First-principles data

Q: What does HSE give for a C antisite on the Si site neighboring the Si vacancy in 4H-SiC (4H polytype, charge -2, spin 1, on the hexagonal site of Si and the quasi-cubic site of Si, about C1 symmetry, nucleus: C with 1 C at 1.57 Å and 2 Si at 1.89 Å, with the most spin)?
A: The smallest-magnitude principal component of the carbon-13 HFC tensor is 29.4 MHz, the intermediate-magnitude principal value of the ¹³C hyperfine tensor is 30.9 MHz, the largest-magnitude principal value of the ¹³C hyperfine tensor is 127 MHz and the core polarisation term of the ¹³C isotropic HFCC is -37.8 MHz.

Q: What does HSE give for the B–vacancy pair in cubic C (space group #227) (charge 0, spin 1/2, about Cs symmetry, nucleus: C with 4 C at 1.53 to 1.55 Å, 2.43 Å from the atom with the most spin, mean of 2 alike) (remark: may be spin-contaminated)?
A: The smallest-magnitude principal component of the carbon-13 HFC tensor is 22.1 MHz, the intermediate-magnitude principal value of the ¹³C hyperfine tensor is 22.2 MHz, the largest-magnitude principal value of the ¹³C hyperfine tensor is 34.9 MHz and the core polarisation term of the ¹³C isotropic HFCC is -4.02 MHz.